Compound	Symmetry	Method	Remark	Mean AM spin splitting at the HSE06 level [eV]
F₅KNb	C2/c, No. 15	a test of r2SCAN's magnetic order (no splitting calculated)	-	0.000
Cl₇MnW	P1, No. 1	a test of r2SCAN+rVV10's magnetic order (no splitting calculated)	-	0.000
BrClCo	Cc, No. 9	a study of an altermagnet's splitting in HSE06 (with r2SCAN's k-mesh correction)	from a coarse k-mesh	0.052
CrI₆Mn₂	P2₁/c, No. 14	a study of an altermagnet's splitting in HSE06 (with r2SCAN+U+rVV10's k-mesh correction)	-	0.042
orthorhombic MnO₃Y	Pnma, No. 62	a test of r2SCAN+U's magnetic order (no splitting calculated)	-	0.000
LiCuF4	I41md	a study of an altermagnet's splitting in HSE06 (with r2SCAN's k-mesh correction)	-	0.038
pyrite-type MnSe₂	-	a test of r2SCAN+rVV10's magnetic order (no splitting calculated)	-	0.000
BaMn₂Sb₂	I4/mmm, No. 139	a test of r2SCAN+rVV10's magnetic order (no splitting calculated)	-	0.000
Cl₇TlW₂	P4₂/mmc, No. 131	a study of an altermagnet's splitting in HSE06 (with r2SCAN+U+rVV10's k-mesh correction)	-	0.044
FeKN₃Ta	Cc, No. 9	a test of r2SCAN+rVV10's magnetic order (no splitting calculated)	-	0.000
Ca2ScOsO6	P21/c	a study of an altermagnet's splitting in HSE06 (with r2SCAN's k-mesh correction)	-	0.018
CoCrO₅P	C2/c, No. 15	a study of an altermagnet's splitting in HSE06 (with r2SCAN's k-mesh correction)	from a coarse k-mesh	0.097